* MgTaIr2 (space group Fm-3m): DFT (PBEsol) (remark: doubtful: the cell is unstable against strain in DFT) C11 112.6 GPa, C12 297.6 GPa, C44 117.9 GPa
* CdTa3B8 (space group P6/mmm): PET-OMat-S (machine-learned potential) (remark: doubtful: the cell is unstable against strain in DFT) C11 437.2 GPa, C12 18.02 GPa, C13 21.54 GPa, C33 35.62 GPa, C44 -207.8 GPa
* Mg3PtCu2 (space group P4/mmm): DFT (PBEsol) (remark: doubtful: the cell is unstable against strain in DFT) C11 75.09 GPa, C12 106.7 GPa, C13 83.69 GPa, C33 106.8 GPa, C44 73.67 GPa
* lanthanum tantalate (space group I41/a): r2SCAN meta-GGA C11 193.1 GPa, C12 128.2 GPa, C13 71.17 GPa, C33 166.2 GPa, C44 33.98 GPa
* NaPbSb (space group F-43m): BEEF-vdW C11 36.60 GPa, C12 21.78 GPa, C44 -0.39 GPa
* Ba2CdO3 (space group P-3m1): SevenNet-0 (machine-learned potential) C11 76.15 GPa, C12 93.16 GPa, C13 51.92 GPa, C33 111.0 GPa, C44 22.53 GPa
* LuAl2Ga2N5 (space group R3m): DFT (PBEsol) (remark: doubtful: the cell is unstable against strain in DFT) C11 297.7 GPa, C12 121.7 GPa, C13 84.55 GPa, C33 373.2 GPa, C44 -20.25 GPa
* TaZr4Zn3 (space group P4/mmm): PET-OMat-S (machine-learned potential) C11 117.0 GPa, C12 117.1 GPa, C13 94.52 GPa, C33 115.8 GPa, C44 61.59 GPa
* K2SrO2 (space group P-3m1): SevenNet-l3i5 (machine-learned potential) (remark: doubtful: it relaxed to a cell whose proportions differ from the given one's by over 8%) C11 58.63 GPa, C12 18.42 GPa, C13 0.01 GPa, C33 0.01 GPa, C44 0.00 GPa
* Ag2GaAlO4 (space group I-4): DFT (PBEsol) (remark: doubtful: the cell is unstable against strain in DFT) C11 138.1 GPa, C12 137.6 GPa, C13 107.5 GPa, C33 126.7 GPa, C44 -8.00 GPa
* PtPdAgSb (space group F-43m): SevenNet-0 (machine-learned potential) C11 128.4 GPa, C12 134.2 GPa, C44 26.21 GPa
* Mo2CuAl (space group I4/mmm): DFT (PBEsol) (remark: doubtful: the cell is unstable against strain in DFT) C11 234.5 GPa, C12 274.1 GPa, C13 133.8 GPa, C33 298.8 GPa, C44 110.9 GPa
* PbGeAs2 (space group I-42d): r2SCAN meta-GGA (remark: doubtful: the cell is unstable against strain in DFT) C11 104.2 GPa, C12 54.02 GPa, C13 35.38 GPa, C33 33.04 GPa, C44 16.96 GPa
* scandium niobate (space group I41/a): SevenNet-l3i5 (machine-learned potential) (remark: doubtful: the cell is unstable against strain in DFT) C11 290.0 GPa, C12 136.2 GPa, C13 70.02 GPa, C33 194.0 GPa, C44 11.62 GPa
* CsTaF3 (space group Pm-3m): DFT (PBEsol) C11 146.5 GPa, C12 54.75 GPa, C44 -7.75 GPa
* ordered Hf0.5Zr0.5Mo (space group Fm-3m): SevenNet-0 (machine-learned potential) C11 201.7 GPa, C12 125.6 GPa, C44 -6.11 GPa